Computed values

Calculations on a (120) slab of Ag2CdSiTe2Se2 [C2, monoclinic] with r2SCAN+rVV10 yield a surface formation energy of 0.5 J m-2. With r2SCAN+rVV10, we obtain for the (001) surface of CsPdBi [P21/m] a surface formation energy of 0.1 J m-2. With DFT-r2SCAN, we obtain for the (331) surface of IrCuB [Fdd2] a surface formation energy of 2.0 J m-2. With r2SCAN+rVV10, we obtain for a (213) slab of Bi4O4Se3 [Amm2, orthorhombic] a surface formation energy of 0.6 J m-2. Calculations on a (001) slab of Hf2Zr2C3 [C2/c, monoclinic] with DFT-r2SCAN yield a surface formation energy of 1.9 J m-2. With r2SCAN+rVV10, we obtain for the (100) surface of CaCd4Te5 [I-4m2] a surface formation energy of 0.4 J m-2. With r2SCAN+rVV10, we obtain for the (110) surface of In2SiTe [I-42d] a surface formation energy of 0.6 J m-2. With r2SCAN+rVV10, we obtain for a (100) slab of TiSnO4 [I4_1md, tetragonal] a surface formation energy of 1.1 J m-2. With DFT-r2SCAN, we obtain for a (110) slab of BaAgInSn2 [I4mm, tetragonal] a surface formation energy of 0.6 J m-2. With DFT-r2SCAN, we obtain for a (01-13) slab of LiGdTe2 [P3m1, trigonal] a surface formation energy of 0.3 J m-2. Calculations on a (211) slab of S4N4 [I-42m, tetragonal] with DFT-r2SCAN yield a surface formation energy of 0.0 J m-2. With DFT-r2SCAN, we obtain for a (0001) slab of LiBC [P6_3/mmc, hexagonal] a surface formation energy of 1.2 J m-2. Calculations on a (01-15) slab of ordered Ga0.5Al0.5Sb [R3m, rhombohedral] with r2SCAN+rVV10 (remark: may be polar) yield a surface formation energy of 0.9 J m-2. With r2SCAN+rVV10, we obtain for a (110) slab of bcc SF6 a surface formation energy of 0.1 J m-2. Calculations on a (102) slab of CrO(PO4) [Pnma, orthorhombic] with r2SCAN+rVV10 (remark: may be polar) yield a surface formation energy of 0.8 J m-2. With DFT-r2SCAN, we obtain for the (103) surface of NdAg2Si2 [I4/mmm] a surface formation energy of 1.2 J m-2. Calculations on a (10-12) slab of LaAl2Si2 [P-3m1, trigonal] with DFT-r2SCAN yield a surface formation energy of 0.9 J m-2. With DFT-r2SCAN, we obtain for a (11-21) slab of Nb2Fe3Al [P6_3/mmc, hexagonal] a surface formation energy of 2.6 J m-2. Calculations on a (011) slab of LiTlPbO4 [Imma, orthorhombic] with DFT-r2SCAN yield a surface formation energy of 0.9 J m-2. Calculations on the (10-11) surface of Ta2MnFe3 [P63/mmc] with DFT-r2SCAN yield a surface formation energy of 2.9 J m-2. With DFT-r2SCAN, we obtain for a (211) slab of Fe13Pt3 [Amm2, orthorhombic] a surface formation energy of 2.3 J m-2. Calculations on a (11-1) slab of Tl2Te3 [C2/c, monoclinic] with r2SCAN+rVV10 yield a surface formation energy of 0.3 J m-2. With r2SCAN+rVV10, we obtain for a (123) slab of kesterite Cu2MgSnS4 (remark: may be polar) a surface formation energy of 0.7 J m-2. With r2SCAN+rVV10, we obtain for a (331) slab of Ga4Bi3As [P-43m, cubic] a surface formation energy of 0.6 J m-2. Calculations on a (150) slab of Sr2AuN [Cmcm, orthorhombic] with DFT-r2SCAN yield a surface formation energy of 0.6 J m-2. With DFT-r2SCAN, we obtain for the (001) surface of HfGe2 [Cmcm] a surface formation energy of 1.1 J m-2. Calculations on the (321) surface of Nb3Sb [Pm-3n] with DFT-r2SCAN yield a surface formation energy of 2.1 J m-2. Calculations on a (0001) slab of shandite-type Co3Sn2S2 with DFT-r2SCAN yield a surface formation energy of 0.6 J m-2. With DFT-r2SCAN, we obtain for a (001) slab of ordered TiIn0.2Al0.8 [P4/mmm, tetragonal] a surface formation energy of 1.7 J m-2. With r2SCAN+rVV10, we obtain for a (031) slab of CaAu2 [Imma, orthorhombic] a surface formation energy of 1.1 J m-2. Calculations on a (012) slab of Mn3CoB4 [Pm, monoclinic] with DFT-r2SCAN yield a surface formation energy of 2.1 J m-2. Calculations on the (010) surface of Sc6Ir2O [P21/c] with DFT-r2SCAN yield a surface formation energy of 1.3 J m-2.